SevenNet-0 (machine-learned potential) gives Ir substituting for Cr in rock-salt CrN (space group Fm-3m) (1 in 16) (remark: not the ground state) a substitution energy of 3.99 eV. r²SCAN predicts that the tetragonal CuSn$_{4}$ (101) surface (space group P4/nbm, tetragonal) (8.6 Å film) has a work function of 4.11 eV. GGA-PBEsol gives a neutral vacant aluminum site (Va$_\text{Al}$) in trigonal In$_{5}$AlP$_{5}$Sb (space group P3m1, trigonal) (48-atom cell, from the pure elements) a formation energy of 3.85 eV. PET-MAD-S 1.6 (machine-learned potential) gives tetragonal Sc$_{5}$GeTe$_{4}$ (space group I4/m, tetragonal) (remark: without LO-TO splitting) a highest zone-center phonon frequency of 250 cm⁻¹. GGA-PBEsol predicts that CaMg2Au3 (space group P4/mmm) has a volume of 19.1 Å³ per atom. GGA-PBEsol gives orthorhombic ordered In$_{0.8}$Ga$_{0.2}$As$_{0.4}$Sb$_{0.6}$ (space group Imm2, orthorhombic) a volume of 30.8 Å³ per atom. HISS predicts that the monoclinic AgH$_{3}$NBr (010) surface (space group P2$_{1}$/m, monoclinic) (14.8 Å film) has an electron affinity of 2.14 eV. HSE predicts that Cd substituting for Ag in phi-AgIn2 (space group I4/mcm) (1 in 8) has a density of states within about 0.4 eV of the Fermi level of 0.346 states/eV per atom. CAM-B3LYP predicts that Ca2Zn2P3 (space group P-1) has a calculated widest gap near the Fermi level of 4.138 eV and a calculated gap between filled and empty levels of 4.138 eV. vdW-DF-cx predicts that the trigonal Pb$_{6}$STe$_{5}$ (10$\bar{1}$0) surface (space group P$\bar{3}$m1, trigonal) (3.9 Å film) has an ionization potential of 4.55 eV. GGA-PBEsol gives Sc5ZrIn4 (space group P4/mmm) a formation energy of -0.41 eV per atom. HSE gives Bi substituting for Ta in C15 TaV2 (space group Fd-3m) (25% Bi) a density of states within about 0.4 eV of the Fermi level of 0.732 states/eV per atom. HSE gives a neutral vacant calcium site (Va$_\text{Ca}$) in orthorhombic Sr$_{2}$CaMoN$_{4}$ (space group Pmn2$_{1}$, orthorhombic) (32-atom cell) a calculated widest gap near the Fermi level of 2.398 eV, a calculated gap between filled and empty levels of 0.100 eV, a net spin moment of the cell of 2 μB and a largest spin moment on one atom of 0.410 μB. r2SCAN+SOC gives monoclinic Au$_{5}$In$_{8}$Sb$_{2}$ (space group Cm, monoclinic) a density of states within about 0.4 eV of the Fermi level of 0.314 states/eV per atom. GGA-PBEsol predicts that neutral antisite aluminum on the gold sublattice (Al$_\text{Au}$) (next to 4 Al and 8 Pd) in tetragonal Pd$_{4}$Au$_{3}$Al (space group I4/mmm, tetragonal) (32-atom cell, from the pure elements) has a formation energy of -2.13 eV. HSE gives the orthorhombic Cs$_{2}$IrOCl$_{5}$ (001) surface (space group Cmcm, orthorhombic) (8.6 Å film) a largest spin moment on one atom of 0.842 μB. BEEF-vdW gives the (010) surface of NbW3Mo8 (space group Cmmm) (4.7 Å film) (remark: doubtful: it includes the strain energy of another functional's geometry) a surface energy of 3.69 J/m². GAM gives zirconium on the scandium site (Zr$_\text{Sc}$) in tetragonal SrScSb (space group I4/mmm, tetragonal) (1 in 10) (remark: doubtful: it includes the strain energy of another functional's geometry) a substitution energy of 0.42 eV. HSE predicts that monoclinic MnAu$_{2}$Ag$_{6}$ (space group C2/m, monoclinic) has a density of states within about 0.2 eV of the Fermi level of 0.254 states/eV per atom and a largest spin moment on one atom of 4.584 μB. GGA-PBEsol gives the monoclinic CaIn$_{3}$Bi$_{2}$ (001) surface (space group C2/c, monoclinic) (13.4 Å film) a work function of 4.03 eV. HISS predicts that Hg substituting for Ga (next to 3 Pd, 2 Pt and 6 Ti) in Ti2PtPdGa2 (space group P-6m2) (25% Hg) has a density of states within about 0.4 eV of the Fermi level of 0.414 states/eV per atom. HSE gives monoclinic BeZn$_{2}$CdSeTe$_{3}$ (space group Cm, monoclinic) a density of 5.447 g/cm³, a mean distance to the nearest neighbour of 2.506 Å, a lattice constant a of 15.70 Å, a lattice constant b of 4.227 Å, a lattice constant c of 7.369 Å and a β of the conventional cell of 117.1 °. r²SCAN gives a (100)-oriented slab of CuNb$_{2}$O$_{6}$ (about 11 Å thick (on the ordered crystal's own axes), with Se for the outermost O) a net magnetic moment of 0.03 μB per atom. LDA gives orthorhombic Tl$_{2}$Au$_{4}$S$_{3}$ (space group Pmmn, orthorhombic) a calculated widest gap near the Fermi level of 1.057 eV and a calculated gap between filled and empty levels of 1.057 eV. In the lab, Tl2Au4S3 (phase not stated) shows a band gap of 1.63 eV (direct). HSE06+D3 predicts that a two-dimensional crystal of monoclinic Hf$_{4}$SnSe$_{9}$Te (space group Cm, monoclinic) (1 layer) has a cleavage energy of 0.23 J/m². rev-vdW-DF2 gives a neutral vacant sulfur site (Va$_\text{S}$) in trigonal ordered PtS$_{0.5}$Se$_{1.5}$ (space group P3m1, trigonal) (24-atom cell, from the pure elements) a formation energy of 1.96 eV. GGA-PBEsol predicts that a neutral vacant gadolinium site (Va$_\text{Gd}$) in orthorhombic CsGdZnTe$_{3}$ (space group Cmcm, orthorhombic) (36-atom cell) has a mean outward shift of the defect site's first shell of neighbours of -0.022 Å and a largest shift of a host atom of 0.100 Å. r²SCAN predicts that sulfur on the selenium site (S$_\text{Se}$) (next to 1 Se) in monoclinic LaSe$_{2}$ (space group P2$_{1}$/c, monoclinic) (1 in 16) has a substitution energy of -0.08 eV. PBEsol+DMFT predicts that monoclinic MnAg$_{2}$Au$_{6}$Cu$_{2}$ (space group C2/m, monoclinic) has a largest lasting moment of a d shell in the paramagnet of 3.848 μB and a largest instantaneous moment of a d shell of 3.933 μB. r²SCAN predicts that germanium on the sulfur site (Ge$_\text{S}$) in tetragonal PtS (space group P4$_{2}$/mmc, tetragonal) (1 in 16) has a lattice constant a of 3.483 Å, a lattice constant c of 6.197 Å, a mean distance from the doped site to its 4 nearest neighbours of 2.383 Å and a change in volume per atom of 0.711 %. r²SCAN predicts that neutral antisite nickel on the iron sublattice (Ni$_\text{Fe}$) (next to 4 Co, 4 Ni and 4 Pt) in tetragonal Fe$_{2}$CoPt$_{2}$Ni$_{3}$ (space group P4mm, tetragonal) (32-atom cell, from the pure elements) has a formation energy of 0.74 eV. rMS-RPBEl gives the (101) surface of RbSrCl2Br (space group P4/mbm) (7.0 Å film) (remark: doubtful: the cells may differ in a second way, such as a distortion that only some of them made, so their differences needn't come from the stated change) a calculated smallest direct gap of 4.851 eV.